r2SCAN predicts that interstitial Ir in wurtzite GaN [P63mc] (net spin 1 μB at charge +2 and 0 μB at charge +1) (remark: one charge is never the lowest (negative U); such values missed their lab check) has a PL FWHM (0 K, electron capture, initial charge +2) of 0.41 eV. HISS predicts that Br on O's site in α-Al2O3 [R-3c] (net spin 0 μB at charge +5 and 1 μB at charge +4) (remark: it has rearranged away from the named sites; one charge is never the lowest (negative U); an unsure charge correction; such values missed their lab check) has a PL FWHM (0 K, electron capture, initial charge +5) of 0.72 eV. r2SCAN predicts that the Hg_Si defect in alpha-quartz SiO2 (total magnetic moment 1 μB for q = -1 and 0 μB for q = -2, metastable configuration at q = -2) (remark: such values missed their lab check) has a PL FWHM (0 K, electron capture, initial charge -1) of 0.56 eV and an emission FWHM at 0 K for hole capture in charge state -2 of 0.55 eV. HSE06 gives the Ge_i defect in zinc-blende SiGe [F-43m] (atomically ordered alloy, net magnetization 0 μB/cell (q = +2), 1 μB/cell (q = +1)) (remark: one charge is never the lowest (negative U); such values missed their lab check) a PL FWHM (0 K, electron capture, initial charge +2) of 0.07 eV and an emission FWHM at 0 K for hole capture in charge state +1 of 0.09 eV. HSE06 gives the B_Si defect in 4H-SiC (at the h site of Si, total magnetic moment 1 μ_B for q = 0 and 0 μ_B for q = -1) (remark: such values missed their lab check) a PL FWHM (0 K, electron capture, initial charge 0) of 0.54 eV. DD-r2SCAN predicts that Li_i–v_Si in Si (spin state with total moment 2 μB for defect charge -1 and 1 μB for defect charge -2) (remark: the spin is unsure; such values missed their lab check) has an emission FWHM at 0 K for hole capture in charge state -2 of 0.13 eV. HSE06 gives the v_Hf defect in o-HfO2 [Pca2_1] (total magnetic moment 1 μB for q = -3 and 0 μB for q = -4, metastable configuration at q = -4) (remark: one charge is never the lowest (negative U); such values missed their lab check) a PL FWHM (0 K, electron capture, initial charge -3) of 0.59 eV. HISS gives the Au_i defect in β-Si3N4 [P6_3/m] (spin state with total moment 0 μB for defect charge +1 and 1 μB for defect charge 0) (remark: such values missed their lab check) a PL FWHM (0 K, electron capture, initial charge +1) of 0.67 eV and an emission FWHM at 0 K for hole capture in charge state 0 of 0.61 eV. DD-r2SCAN gives the W_Hf defect in ZrHfO4 [Pc] (spin state with total moment 1 μB for defect charge -5 and 0 μB for defect charge -6) (remark: one charge is never the lowest (negative U); the same atoms are lower as another defect; a lower electronic state was found; an unsure charge correction; the host also self-traps holes; such values missed their lab check) an emission FWHM at 0 K for hole capture in charge state -6 of 0.43 eV. r2SCAN predicts that the C_i defect in β-Ga2O3 (total magnetic moment 1 μB for q = +1 and 0 μB for q = 0, metastable configuration at q = +1) (remark: one charge is never the lowest (negative U); the host also self-traps holes; such values missed their lab check) has an emission FWHM at 0 K for hole capture in charge state 0 of 0.53 eV.